Computed values

[r2SCAN+rVV10] an α-In2Se3-type monolayer of Ga2Se3, at +1% biaxial strain, in a form with both metals fourfold, on the polar form's lattice (remark: not checked against measurements): energy relative to the polar phase = 16.57 meV per 5-atom cell